First-principles data

Fe2GaMoO6 (R3, no. 146) was studied in HSE06, where its average volume per atom equals 10.3 Å3/atom.
Within r²SCAN, Th4Mn6Ge4C3 (Pmmm, no. 47) is found to have an average volume per atom of 17.8 Å3/atom.